Simulation summary

Compound & Space group & Method & Result \\
\hline
Tl2FeRhO6 & R3 & r²SCAN+U & sizes of spin moments (with spin-orbit coupling, Fe) 3.95 μB \\
Mg2Co3Sn & R-3m & r²SCAN & sizes of spin moments (with spin-orbit coupling, Co) 1.79 μB; net spin moment (with spin-orbit coupling) 4.89 μB per formula unit \\
Hf2MnFe3 & R-3m & r²SCAN & sizes of spin moments (with spin-orbit coupling, Hf) 0.63 μB; sizes of spin moments (with spin-orbit coupling, Mn) 2.73 μB; sizes of spin moments (with spin-orbit coupling, Fe) 2.37 μB; net spin moment (with spin-orbit coupling) 7.24 μB per formula unit \\
GdAuSe2 & P-421m & r²SCAN & sizes of spin moments (with spin-orbit coupling, Gd) 6.95 μB \\
CsNp(SO4)2 & P21/c & r²SCAN+U & sizes of spin moments (with spin-orbit coupling, Np) 3.44 μB; net spin moment (with spin-orbit coupling) 3.89 μB per formula unit \\
Ba2MnTaO6 & C2/c & r²SCAN+U & sizes of spin moments (with spin-orbit coupling, Mn) 3.40 μB \\
C15 PuCo2 & Fd-3m & r²SCAN & sizes of spin moments (with spin-orbit coupling, Pu) 4.82 μB; sizes of spin moments (with spin-orbit coupling, Co) 1.49 μB; net spin moment (with spin-orbit coupling) 2.79 μB per formula unit \\
Li2LaNpO2Te2 & P4mm & r²SCAN & sizes of spin moments (with spin-orbit coupling, Np) 3.23 μB \\
Ce2Th2Te7 & Cm & r²SCAN+rVV10 & sizes of spin moments (with spin-orbit coupling, Ce) 1.00 μB \\
NiUCl6 & C2/m & r²SCAN+U+rVV10 & sizes of spin moments (with spin-orbit coupling, Ni) 1.67 μB; sizes of spin moments (with spin-orbit coupling, U) 1.72 μB; net spin moment (with spin-orbit coupling) 0.11 μB per formula unit \\
Na3PaHf2Se6 & C2/m & r²SCAN & sizes of spin moments (with spin-orbit coupling, Pa) 0.96 μB \\
MnIr7 & Fm-3m & r²SCAN & sizes of spin moments (with spin-orbit coupling, Mn) 3.61 μB \\
OsBr3Cl2 & P-1 & r²SCAN+rVV10 & sizes of spin moments (with spin-orbit coupling, Os) 1.33 μB \\
Na2Os4O7(SeO3)4 & P-1 & r²SCAN & sizes of spin moments (with spin-orbit coupling, Os) 0.74 μB \\
Cs4YNp3S8 & R-3m & r²SCAN+rVV10 & sizes of spin moments (with spin-orbit coupling, Np) 3.52 μB; net spin moment (with spin-orbit coupling) 11.62 μB per formula unit \\
K4HgPu3O12 & Im-3m & r²SCAN & sizes of spin moments (with spin-orbit coupling, Pu) 1.80 μB; net spin moment (with spin-orbit coupling) 5.65 μB per formula unit \\
Ti6Fe5Ir & Immm & r²SCAN & sizes of spin moments (with spin-orbit coupling, Ti) 0.61 μB; net spin moment (with spin-orbit coupling) 1.30 μB per formula unit \\
La8CoRh2Pt & P2/m & r²SCAN & sizes of spin moments (with spin-orbit coupling, Co) 0.17 μB \\
Ta3MnGa2C2 & P3m1 & r²SCAN & sizes of spin moments (with spin-orbit coupling, Mn) 2.88 μB; net spin moment (with spin-orbit coupling) 2.87 μB per formula unit \\
KLiPuBr5 & C2/c & r²SCAN+U & sizes of spin moments (with spin-orbit coupling, Pu) 4.66 μB; net spin moment (with spin-orbit coupling) 4.86 μB per formula unit \\
Li8SbS6 & R-3 & r²SCAN & sizes of spin moments (with spin-orbit coupling, Sb) 0.15 μB \\
LiPtTeO6 & P-31c & r²SCAN & sizes of spin moments (with spin-orbit coupling, Pt) 0.19 μB; net spin moment (with spin-orbit coupling) 0.76 μB per formula unit \\
CsPuF5 & C2/c & r²SCAN & sizes of spin moments (with spin-orbit coupling, Pu) 3.30 μB; net spin moment (with spin-orbit coupling) 3.85 μB per formula unit \\
NpI4Cl & I4/m & r²SCAN+rVV10 & sizes of spin moments (with spin-orbit coupling, Np) 2.46 μB \\
K2HfIrO6 & Fm-3m & r²SCAN & sizes of spin moments (with spin-orbit coupling, Ir) 0.91 μB; sizes of spin moments (with spin-orbit coupling, O) 0.14 μB \\
UPtSn & F-43m & r²SCAN & sizes of spin moments (with spin-orbit coupling, U) 1.86 μB \\
SrCuCrTe3 & P21/m & r²SCAN+rVV10 & sizes of spin moments (with spin-orbit coupling, Cr) 3.20 μB \\
UCo2Zn20 & Fd-3m & r²SCAN & sizes of spin moments (with spin-orbit coupling, U) 2.14 μB; sizes of spin moments (with spin-orbit coupling, Co) 0.41 μB; net spin moment (with spin-orbit coupling) 1.98 μB per formula unit \\
Hf11Co4Al9 & Cmmm & r²SCAN & sizes of spin moments (with spin-orbit coupling, Co) 0.85 μB \\
YScNpO6 & P-31c & r²SCAN & sizes of spin moments (with spin-orbit coupling, Np) 0.93 μB; net spin moment (with spin-orbit coupling) 0.94 μB per formula unit \\
Fe2Co2Pt3 & Cmmm & r²SCAN & sizes of spin moments (with spin-orbit coupling, Fe) 3.24 μB; sizes of spin moments (with spin-orbit coupling, Co) 2.11 μB; sizes of spin moments (with spin-orbit coupling, Pt) 0.39 μB; net spin moment (with spin-orbit coupling) 11.38 μB per formula unit \\
GdAu2O4 & C2/c & r²SCAN & sizes of spin moments (with spin-orbit coupling, Gd) 6.87 μB \\